Computed values

wurtzite GaN (P63mc), vacancy of Ga next to a vacancy of N, charge +3, spin 3/2, about Cs symmetry, nucleus: Ga with 4 N at 1.93 to 1.94 Å, 1.93 Å from the atom with the most spin by HSE06 hybrid DFT (remark: a state with opposed spins is lower; the ground state is unsure; the isotropic part lacks core polarization) → ⁶⁹Ga principal hyperfine coupling constant (smallest in magnitude) -37.9 MHz, middle principal value of A(⁶⁹Ga) by magnitude -38.2 MHz, largest-magnitude principal value of the ⁶⁹Ga hyperfine tensor -39.2 MHz